First-principles data

Compound & System & Theory & Remark & Result \\
\hline
bixbyite In$_{2}$O$_{3}$ & point defect Y$_\text{In}$, charge +1, spin 1/2, on the In site with 6 O at a mean 2.19 Å, about C2 symmetry, nucleus: In with 6 O at 2.15 to 2.18 Å, 2.15 Å from the atom with the most spin & r2SCAN on HSE06 geometries & - & quadrupolar coupling constant C$_{Q}$ of ¹¹⁵In -80.5 MHz; ∫(ρ↑ − ρ↓) dV over the atom's Voronoi cell -0.009 electrons \\
the gas-phase dissociative ionization e⁻ + IrO2Br2 → IrOBr2⁺ + O + 2 e⁻ & - & PBE0-D3(BJ)//ωB97X-D3(BJ) & not checked against measurements & 0 K thermochemical limit for the reaction 12.49 eV \\
gas-phase reaction Cu(OH) → Cu + OH & - & PBE0-D3(BJ) & - & length of the Cu-O bond to the dissociating ligand before dissociation 1.763 angstrom; Σ(Wiberg-Mayer bond orders) to the leaving ligand 0.73; relaxed force constant of the breaking bond 310 N/m; net charge on the dissociating ligand in the undissociated reactant from Bader analysis -0.56 e; electronic dissociation energy to unrelaxed fragments 296 kJ/mol \\
the reaction SiH3OC(CH3)(CHC(CH3)(O))* → acac* + SiH3* on Si-terminated PtSi(011) (axes b < a < c) & acac: acetylacetonate & RPBE//rev-vdW-DF2 & not checked against measurements; a lower, chelated state may have been missed & reaction energy at infinite separation of the adsorbed species -0.50 eV \\
the gas-phase reaction CoBr2 + SiH4 → CoHBr + SiH3Br & - & transition-state theory on PBE0-D3(BJ) & not checked against measurements; the saddle lies below the separated products; oxidative addition wasn't searched & lg(k′/s⁻¹) at 200 °C and 100 Pa coreactant partial pressure, pseudo-first-order -3.5; lg(k′/s⁻¹) at 300 °C and 100 Pa coreactant partial pressure, pseudo-first-order -2.2; lg(k′/s⁻¹) at 400 °C and 100 Pa coreactant partial pressure, pseudo-first-order -1.3 \\
gas-phase reaction PMe2(CF3) → PMe2 + CF3 & - & ωB97M-V//PBE0-D3(BJ) & - & enthalpy of bond dissociation at 298 K 327.9 kJ/mol; reaction Gibbs free energy at 298 K and 1 bar 273 kJ/mol; reaction Gibbs free energy at 500 K and 1 bar 235 kJ/mol; reaction Gibbs free energy at 700 K and 1 bar 199 kJ/mol \\
a-Al$_{2}$O$_{3}$ functionalized with OH at 7.2 groups/nm² & F atom (bonded to Xe, and to Al of the surface) of intact adsorbed XeF2, areal coverage of 0.90 per square nanometer & r2SCAN on r2SCAN+rVV10 geometries & one small patch, and a learned potential made the glass; the surface is metastable, as it has a lower form; at best metastable, as a reacted form is lower; less sure, as electrons probably drifted into a level that the hole pulls down & F Bader charge (core-hole state, incl. hole charge) -0.03 e; Bader electron gain ΔN of the adsorbate in response to core ionization (overestimates the transferred charge) 0.33 \\
4H-SiC & point defect Ag$_\text{C}$, 4H structure, h site of the C sublattice, defect charge +3, 1 × 10^20 defects per cm³, scattering by free carriers omitted, mean over directions & PBEsol (partly with r2SCAN force constants) + T-matrix and Boltzmann transport & the same calculation in r2SCAN missed its lab check on dopants that give free carriers; the defect's scattering is probably a little low; from a small supercell, whose images affect the defect strongly & lattice thermal conductivity at 300 K with defect scattering from force-constant changes only 170 W m-1 K-1 \\